DFT results

## RuPtZnAl (space group F-43m), (110) surface, 17.0 Å film
DFT (PBEsol) results
E_vac − EF: 4.93 eV

## AuCoO₂(112̄0) surface (space group R3̄m), t_film = 12.9 Å
DFT (r2SCAN) results
net magnetic moment μ: 0.22 μ_B/atom

## Ca₂YCu₂ (space group P4/mbm), copper-site manganese, sublattice concentration 1/12
DFT (r2SCAN) results
average DOS within approximately ±0.4 eV of the Fermi level: 0.715 states/eV per atom
spin polarization near the Fermi level: -4.32 %
largest atomic spin magnetic moment: 4.119 μB

## Ba2In5Ga3 (space group C222), Zn substituting for In (site 2 of 4), 1 in 15
hybrid DFT (HSE06) results
substitution energy E_sub: 0.15 eV

## Ca3Ag2AuPSb2 (space group Amm2)
PET-OMat-S (machine-learned potential) results
atomic volume: 23.7 Å^3/atom

## Y₃Mg₂Ga (space group C2/m)
r2SCAN+SOC results
average DOS within approximately ±0.4 eV of the Fermi level: 0.771 states/eV per atom

## YPtP(112̄0) surface (space group P6̄m2), t_film = 8.2 Å
DFT-LDA results
E_vac − EF: 4.23 eV

## TlCl₂Br (space group Cm)
PET-OMat-S+D3(BJ) (machine-learned potential) results
atomic volume: 30.1 Å^3/atom

## KVCl₆(110) surface (space group F4̄3m), t_film = 13.6 Å
DFT-LDA results
remark: doubtful: it includes the strain energy of another functional's geometry
surface energy: 0.10 J m⁻²

## Y₄Co₄InGa (space group P4/m)
PBEsol+SOC results
average DOS within approximately ±0.4 eV of the Fermi level: 0.947 states/eV per atom
largest atomic spin magnetic moment: 0.444 μB
maximum magnitude of the site-projected orbital moment: 0.037 μB

## ZrNiInSe3 (space group Cmcm), neutral Ni-on-Zr antisite, 36-atom cell, from the pure elements
r2SCAN+rVV10 results
E_form: 4.60 eV

## InAlGaP2As (space group C2)
r2SCAN+SOC results
formation energy per atom: -0.51 eV/atom

## HfZrNb₂N₄ (space group P1̄), nitrogen-site sulfur (next to 1 Hf, 3 Nb and 2 Zr), sublattice concentration 1/16
DFT (r2SCAN) results
a: 3.208 angstrom
unit-cell parameter b: 5.556 angstrom
lattice constant c: 5.562 angstrom
ΔV_atom/V_atom: 3.129 %

## CaLa₂RhS₅O (space group P1)
DFT (r2SCAN) results
average DOS within approximately ±0.4 eV of the Fermi level: 0.211 states/eV per atom

## Sr4Sn2Bi5 (space group P2/m), (001) surface, 9.9 Å film
DFT (r2SCAN) results
E_vac − EF: 3.70 eV

## Y7In2Se3 (space group C2/m)
SevenNet-l3i5 (machine-learned potential) results
atomic volume: 27.3 Å^3/atom